Task: estimate the PBEsol result for NaLaTe$_2$ [R-3m].
Answer: Θ$_D$ (elastic) 180.9 K

Q: What does LDA give for Sc$_2$Se$_3$ [R-3c]?
A: The Θ$_D$ (elastic) is 302.2 K.

Task: estimate the PBEsol result for SrMgInZn [R3m].
Answer: Θ$_D$ (elastic) 230.0 K

Task: estimate the GAM result for BeZn$_3$TeS$_3$ [R3m].
Answer: Θ$_D$ (elastic) 339.2 K

Q: What does PBEsol give for BaSrIr4Ge4 [Cmmm]?
A: The Θ$_D$ (elastic) is 297.4 K.

Q: What does SevenNet-l3i5 (machine-learned potential) give for Ti$_4$S$_5$O [C2]?
A: The Θ$_D$ (elastic) is 472.9 K.

Task: estimate the PBEsol result for Na$_2$CdSnBr$_6$ [R3].
Answer: Θ$_D$ (elastic) 147.7 K

Q: What does PBEsol give for Zn$_5$S$_2$SeTe$_2$ [Cm]?
A: The Θ$_D$ (elastic) is 273.3 K.

Q: What does PBEsol give for CuPt$_2$Zn [I-4m2]?
A: The Θ$_D$ (elastic) is 235.6 K.

Task: estimate the HSE06 result for Na2AgCuSe2 [P-6m2].
Answer: Θ$_D$ (elastic) 215.6 K

Q: What does PBEsol give for Ba3Sr2SnS6 [C2]?
A: The Θ$_D$ (elastic) is 267.1 K.

Q: What does HSE06 give for RbCsAg$_3$AuSb$_2$ [Cm]?
A: The Θ$_D$ (elastic) is 95.88 K.